DFT results

We ran r²SCAN+rVV10 with HSE06 band edges on LaCuOSe(102) deposited on Ba2ZnN2(001) and found that its ΔEv (LaCuOSe relative to Ba2ZnN2) is -0.47 eV and its ΔEc (LaCuOSe relative to Ba2ZnN2) is 0.97 eV.
We ran r²SCAN+rVV10 on a film of hexagonal MoTe2(0001) on MgSiAs2(100) and found that its ideal work of separation is 0.38 J m-2, its minimum interfacial distance is 3.10 Å and its interface dipole Δ is -0.19 eV.
When an Au(001)/Hf-ended orthorhombic perovskite-structured SrHfO3(101) stack is calculated with r²SCAN+rVV10 with HSE06 band edges, the Schottky barrier to the conduction band is 3.00 eV.
When MoO3(100) deposited on TiO2(112) (I4_1/amd) is calculated with r²SCAN+rVV10 with HSE06 band edges, the ΔEv (MoO3 relative to TiO2) is -1.78 eV and the ΔEc (MoO3 relative to TiO2) is -2.17 eV.
We ran r²SCAN+rVV10 on a film of BaF2(111) on 1L GaSe (remark: this method missed its lab check) and found that its static εzz of the film (z along the normal) is 7.39.
We ran r²SCAN on the a-SiO2–Tc3Mo interface (remark: a learned potential made the glass) and found that its Φm,eff is 4.286 eV and its vacuum WF of the gate electrode with the dielectric removed is 4.135 eV.
When a SrxPb1−xSnO3 (x = 0.5)/KTaO3 heterostructure on a (001) KTaO3 substrate is calculated with a dielectric-dependent hybrid+SOC (remark: this method failed a lab check: barrier for electrons), the ΔEc (KTaO3 relative to Sr0.5Pb0.5SnO3) is -0.337 eV.
We ran r²SCAN on the a-HfO2–PbRu interface (remark: a learned potential made the glass) and found that its vacuum WF of the gate electrode with the dielectric removed is 3.911 eV and its work of separation W_sep without relaxation is 0.319 J m-2.
We ran r²SCAN+rVV10 on an Au(001)/BaO-ended cubic perovskite-structured BaTiO3(001) stack (remark: this method failed a lab check: a work of adhesion's change between two substrates) and found that its ideal work of separation is 0.70 J m-2, its Wad (capped at 2γ_metal) is 0.70 J m-2 and its wetting angle is 120 °.
When a film of Rh(110) on trigonal Si3N4(10-10) is calculated with r²SCAN+rVV10 (remark: this method failed a lab check: work of separation), the ideal work of separation is 3.06 J m-2.
When the a-ZrO2–largely disordered La interface, with 7 interfacial O atoms per nm² is calculated with r²SCAN with HSE06 band edges (remark: a learned potential made the glass; doubtful), the Schottky barrier to the valence band is 4.359 eV.
When a film of RuO2(101) on Bi2MoO6(110) is calculated with r²SCAN+rVV10 (remark: this method failed a lab check: work of separation), the ideal work of separation is 0.96 J m-2.
When an AlxGa1−xAs (x = 0.625)/GaAs heterostructure on a (001) GaAs substrate is calculated with HSE06+SOC, the ΔEc (GaAs relative to Al0.625Ga0.375As) is -0.289 eV, the ΔEv (Al0.625Ga0.375As relative to GaAs) is -0.361 eV, the computed Eg(Al0.625Ga0.375As) is 1.955 eV and the computed Eg(GaAs) is 1.304 eV.
We ran r²SCAN+rVV10 on a film of TiSb2(110) on LiTaO3(11-20) (remark: this method failed a lab check: work of separation) and found that its ideal work of separation is 1.61 J m-2.
When a PtSe2/WTe2 van der Waals heterostructure is calculated with r²SCAN+rVV10 with HSE06 band edges, the ΔEc (PtSe2 relative to WTe2) is -0.388 eV.
We ran r²SCAN with HSE06 band edges on Co on InGaP2(001) (remark: this method failed a lab check: a barrier's change between two contacts on one III–V crystal; this method failed a lab check: a barrier's change between two nitrides or other such compounds on Si or Ge) and found that its Schottky barrier to the conduction band is 0.79 eV and its Schottky barrier to the valence band is 0.94 eV.